Computed values

C9H10P2 in P21 by rVV10 => K_0 11 GPa
Mn2Co2Pd2GaAl in P-4m2 by PET-OMat-S (machine-learned potential) => K_0 151 GPa
MgSn2P2 in R-3m by PET-MAD-S 1.6 (machine-learned potential) => K_0 43 GPa
LuCo in Pm-3m by PET-OMat-S (machine-learned potential) => K_0 99 GPa
Mg3CdBeSeTe4 in Cm by DFT (PBEsol) => K_0 41 GPa
HfTiAsB in P63mc by DFT (PBEsol) => K_0 155 GPa
B4N3P in Amm2 by r2SCAN meta-GGA => K_0 286 GPa
Sc4NiPd2Zn in R-3m by MACE-MPA-0 (machine-learned potential) => K_0 89 GPa
PbGeSeO6 in P312 by r2SCAN meta-GGA => K_0 125 GPa
BaSrCu2Se2F2 in P4mm by SevenNet-l3i5 (machine-learned potential) => K_0 58 GPa
Fe7Pt3PdNi3 in P4mm by PET-OMat-S (machine-learned potential) => K_0 177 GPa
La4AgO7 in C2/m by SevenNet-0 (machine-learned potential) => K_0 95 GPa
Ba2ZrSnO6 in P4/mmm by rigid-ion Morse (force field) => K_0 167 GPa
Nb8CuNi3Ag12 in R-3m by PET-OMat-S (machine-learned potential) => K_0 122 GPa
molybdenum dioxide in Pa-3 by MACE-MPA-0 (machine-learned potential) => K_0 247 GPa
PdHgIn4 in P4/mmm, cell parameters taken from PdZnIn4 by PET-OMat-S (machine-learned potential) => K_0 74 GPa
Sb4Te2S in R-3m by rVV10 => K_0 36 GPa
SrEu3Mg4 in P4/mmm by HSE06 hybrid DFT => K_0 20 GPa
CaCoPtSi2 in I-4m2 by r2SCAN meta-GGA => K_0 118 GPa
LuBiK2F8 in P4/mmm by SevenNet-0 (machine-learned potential) => K_0 60 GPa
Cu2ZnSnS2Se2 in Fmm2 by r2SCAN meta-GGA => K_0 70 GPa
HfTa7 in P4/mmm by MACE-MPA-0 (machine-learned potential) => K_0 174 GPa
Lu2SbBi in R-3m by DFT (PBEsol) => K_0 64 GPa
AgIn3As2S2 in P-4m2 by vdW-DF-C09 => K_0 57 GPa